First-principles data

When a Hf atom (bonded to 3 N and 5 C, and to O of the surface) of intact adsorbed HfCp(NMe2)3 on p(2×2)-O/Ir(111) (0.25 ML, fcc hollow) (coverage 0.98 per nm²) is calculated with RPBE ΔSCF on r²SCAN+rVV10 geometries (remark: its lab check passed, but had no case like this; its calibration, in a metal, may not carry over; less sure for a transition metal in a compound), the Fermi-referenced Hf 4f7/2 XPS binding energy calibrated to a single measured peak is 15.41 eV.

When a 3-atom W cluster on TiN(111) terminated by a complete O layer at the positions of the next N layer (lowest form found, unreacted with the surface) is calculated with PBEsol (remark: the same calculation in r2SCAN+rVV10 missed its lab check; rests on an intact structure that is metastable against reacting with the surface; an idealized termination), the energy released per atom when isolated adatoms aggregate into the cluster (positive if exothermic) is 0.45 eV, the ΔE for detaching one adatom to infinite separation on the surface is 1.81 eV, the formation energy per atom relative to the bulk metal is 3.65 eV and the mean adsorption energy per atom relative to free atoms (positive = exothermic) is 5.49 eV.

When SiH₂Br/NbSi₂(10-12) (Si-terminated) is calculated with rev-vdW-DF2 (remark: some starts fell apart, so it may be short-lived), the nearest-neighbour distance from adsorbate Si to surface Si is 2.48 angstrom, the minimum adsorbate–surface Si–Nb distance is 2.60 angstrom, the minimum adsorbate–surface H–Nb distance is 1.88 angstrom, the longest Si–H bond in the adsorbed species is 1.74 angstrom and the d(Si–Br) in the adsorbate is 2.25 angstrom.

We ran r2SCAN on Ni on Al's site in Al3Sc in Pm-3m and found that its Ni Bader charge is -1.17 e, its Ni magnetic moment is 0.0 Bohr magnetons, its defect relaxation volume is -5.8 Å³, its shortest Ni-Al interatomic distance is 2.77 angstrom and its shortest Ni-Sc interatomic distance is 2.92 angstrom.

We ran CCSD(T)//ωB97X-D3(BJ) on TaBr⁻ formation by electron attachment to gas-phase TaClBr with loss of a neutral chlorine atom (remark: not checked against measurements; includes a large, rough spin-orbit shift; a ground state's spin is unsure) and found that its thermochemical threshold at 0 K is 3.74 eV.

When the recoil ejection of Hf from the surface of fluorinated monoclinic HfO2(001), with 7.6 bridging F per nm² (kick along the outward normal to the Hf atom, which has 4 Hf-O and 2 Hf-F bonds to the surface and lies 1.13 Å below the highest atom, 1.06 nm² cell at 0 K, one trajectory after a recoil of 17.35 eV) is calculated with r²SCAN molecular dynamics (remark: may be off, as the trajectory didn't conserve energy well), the Hf rise (t = 138.08 fs) is 3.51 angstrom, the Hf rise (t = 181.38 fs) is 4.01 angstrom, the Hf rise (t = 225.27 fs) is 4.52 angstrom, the Hf rise (t = 278.78 fs) is 5.01 angstrom, the Hf rise (t = 330.17 fs) is 5.52 angstrom and the Hf rise (t = 371.67 fs) is 6.03 angstrom.

When a C atom (bonded to 3 H and C) of gaseous iodoethane (EtI) (isolated molecule) is calculated with PBEsol ΔSCF on r²SCAN+rVV10 geometries, the vacuum-referenced C 1s core-level binding energy calibrated against one experimental peak is 291.10 eV and the ΔBE(C 1s) vs. gas-phase CH₄ (reference C bonded to 4 H) is 0.26 eV.

We ran HSE06 on an interstitial As atom in Si₂CN₄ (silicon carbodiimide nitride) in No. 41 (remark: a lower state may be missing; the carriers may be the host's own; a charge may not be stable; the host's gap may be too narrow; this method missed its lab check) and found that its (2−/−) CTL above the VBM is 4.41 eV, its (2−/−) CTL below the CBM is 1.40 eV, its (3−/2−) CTL above the VBM is 5.02 eV and its (3−/2−) CTL below the CBM is 0.79 eV.

When PdSi (palladium monosilicide) in No. 62 is calculated with PBEsol (remark: not checked against measurements), the E_f(Schottky) per formula unit, defects at infinite separation is 1.90 eV, the exchange antisite (A_B + B_A) formation energy, defects far apart is 3.25 eV, the formation energy of an Pd Frenkel pair (isolated vacancy and interstitial) is 2.98 eV and the formation energy of an Si Frenkel pair (isolated vacancy and interstitial) is 4.18 eV.

When monoclinic (P21/c) ZrO2 with uncompensated vacancies on 4.69% of the O sites (stress-free, Zr32O61 cell) is calculated with HSE06 (remark: not checked against measurements), the smallest pseudocubic lattice constant is 5.146 angstrom, the intermediate-length cell edge in the pseudocubic setting is 5.196 angstrom and the largest pseudocubic lattice parameter is 5.310 angstrom.

When the gas-phase dissociative ionization e⁻ + YH(vinyl)2 → YH(vinyl)⁺ + C2H3 + 2 e⁻ is calculated with CCSD(T)//ωB97X-D3(BJ) (remark: not checked against measurements), the thermochemical threshold at 0 K is 9.30 eV.

We ran HSE06 on an I-for-C substitution in 4H-silicon carbide in No. 186 (on the 2b site with 4 Si neighbours at a mean 1.88 Å) and found that its emission linewidth at 300 K for hole capture by the +2 charge state is 0.45 eV.

When a surface Si atom (bonded to 3 Si, and to O of the adsorbate; 2.0 Å below the adsorbate-free surface's top heavy atom) beside reacted CO2 (turned into C2H3O2 (with CH3 from the slab, on Si)) on Si(111) with a full monolayer of CH₃ in on-top sites (coverage 0.87 per nm²) is calculated with HSE06 ΔSCF on r²SCAN+rVV10 geometries (remark: other products may be lower), the Si 2p3/2 core-electron binding energy (CEBE) from the adsorbate-free substrate's vacuum level on a scale anchored to one measured line is 104.24 eV and the Si 2p3/2 BE shift from the substrate signal is 1.09 eV.

When a-InGaZnO (In:Ga:Zn = 3:1:1) with one O atom replaced by N (at an O site originally bonded to Zn at 1.91 Å, Zn at 1.94 Å, In at 2.10 Å) is calculated with HSE06 (relaxed in HSE06) (remark: a learned potential made the glass; not checked against measurements, and a related check on crystals missed; one site in one model; may include the glass's own relaxation), the (−/0) CTL below the CBM is 0.09 eV and the (−/0) CTL above the VBM is 2.24 eV.

When a Ga atom (bonded to 5 O at 1.85 to 2.15 Å) (the lower in coupling of 2 such) in amorphous form of Ga₂O₃ (defect-free, quenched sample 2) is calculated with HSE06 on r²SCAN geometries (remark: such values missed their lab check; a learned potential made the glass), the ⁷¹Ga quadrupolar coupling constant C_Q is -21.8 MHz.

When the (43-73) twinning boundary in the WC-type phase of TaN is calculated with r²SCAN + Landauer transport (remark: this method missed its lab check on pure metals' clean boundaries; sensitive to the cell, as the crystal has few channels), the resistance-area product is 59.7 fΩ m², the mean electron reflectance is 66.6 % and the Landauer conductance per unit cross-sectional area is 0.01115 ×10¹⁵ S/m².

We ran HSE06-D3(BJ)//r²SCAN+rVV10 with a ωB97M-V cluster correction on the etch step (*O)SiCl3 + HCl(g) + H2O(g) → *OH + H2O(g) + SiCl4(g) (HCl breaking the last Si-O back bond, with H2O as the proton's relay; once the site has reacted with 1 HCl) on OH-terminated α-quartz SiO₂(0001) (geminal silanols, 9.7 OH/nm²) (1.44 nm² cell) (remark: r2SCAN+rVV10 missed its lab check on barriers; a lower adsorbed state, with the proton already passed, may exist) and found that its reaction barrier measured from the adsorbed initial state is 1.28 eV.

When a vacant Hf site next to a P-for-Si substitution in hafnon (hafnium orthosilicate) (charge -1, C1 symmetry, local vibrational mode: the highest of 2 found about its light atoms, mainly a stretch of O-P) is calculated with r2SCAN (remark: its lab check passed, but had no case like this; further local modes may be missing; may lie within the host's longitudinal optical band), the harm. freq. is 1180 cm^-1 and the harmonic wavenumber after ¹⁶O → ¹⁸O isotopic substitution of one oxygen atom 1.50 Å from the defect's phosphorus is 1157 cm^-1.

We ran r²SCAN+rVV10 on antipolar orthorhombic (Pbca) HfO2 with Ti on 12.5% of the cation sites (stress-free, one quasi-random Hf28Ti4O64 cell) and found that its mean Bader charge on Ti atoms is 2.36 e, its mean Bader charge on Hf atoms is 2.73 e and its mean Bader charge on O atoms is -1.34 e.

We ran ωB97X-D3(BJ) on the transition state of the gas-phase protolysis AlH(CH3)2 + CH3OH → Al(CH3O)(CH3)2 + H2 (singlet path) and found that its length of the breaking Al–H bond is 1.80 angstrom, its Mayer bond order of the scissile aluminum–hydrogen bond is 0.51, its length of the breaking H–O bond is 1.23 angstrom, its Mayer bond order of the scissile hydrogen–oxygen bond is 0.40, its r_Al–O (forming bond) is 1.87 angstrom and its Mayer bond index for the forming Al-O bond is 0.64.

We ran BEEF-vdW on rev-vdW-DF2 geometries on an ordered monolayer of the alkyne C20H38 (R-C≡CH → RCC* + ½ H2, R = octadecyl) on unmodified tungsten (110) (remark: not checked against measurements; a small difference, which magnifies errors) and found that its differential reaction energy per molecule from 3.54 to 4.04 molecules/nm² (negative = favorable) is -1.8 eV and its differential reaction energy per molecule from 4.04 to 4.72 molecules/nm² (negative = favorable) is -5.5 eV.

When a surface Ni atom (bonded to 5 Si, and to Si of the adsorbate; 1.4 Å below the adsorbate-free surface's top heavy atom) beside reacted SiH2 (split into SiH (on Ni and Si) and H (on Ni)) on clean (010)-oriented NiSi surface (Pnma convention, b shorter than a and c) (coverage 0.89 per nm²) is calculated with RPBE ΔSCF on r²SCAN+rVV10 geometries (remark: its lab check passed, but had no case like this; the thin slab distorts; the surface is metastable, as it has a lower form; its calibration, in a metal, may not carry over; other products may be lower), the Fermi-referenced Ni 2p3/2 XPS binding energy calibrated to a single measured peak is 853.40 eV.

We ran r²SCAN+rVV10 on one CH4 molecule in hydrogenated amorphous silicon carbon nitride (SiCN:H) with 21 at.% H (model composition Si₄₆N₃₂C₂₆H₂₈) (at one cell's bottleneck, in a ring of 11 Si, 5 C and 6 N atoms, centred 1.82 Å from the nearest atom of the undisturbed glass, closest contact H to H 1.73 Å, at the transition state) (remark: the glass is a bond-switching model; for the intact gas, which may also react with the glass) and found that its overall charge on the molecule by Bader partitioning is -0.01 e, its greatest distance between bonded atoms of the molecule is 1.091 angstrom, its maximum atomic displacement of the glass is 0.40 angstrom and its glass deformation energy E_def is 0.41 eV.

We ran HSE06 ΔSCF on a Si atom (bonded to 4 O at 1.62 to 1.66 Å; 0.2 Å into the amorphous Y2O3 from the interface) in a stack of amorphous Y2O3 on amorphous SiO2 (remark: atoms' shifts narrowly missed their lab check; one small model of the interface; the frozen core made Si's shifts 12% too large in test molecules; includes this model's interface dipole) and found that its Si 2p binding energy shift relative to the average inside the amorphous SiO₂ is -1.53 eV.